Calculated properties

DFT-HSE06 gives Sr₂NbO₄ (I4/mmm) a largest absolute integrated magnetization in any Nb atomic sphere of 0.27 Bohr magnetons.
DFT-HSE06 predicts that FeCmTeO₆ (P3̄1c) has a magnitude of the largest Cm magnetic moment within an atomic sphere of 6.48 Bohr magnetons and a largest absolute integrated magnetization in any Fe atomic sphere of 4.06 Bohr magnetons.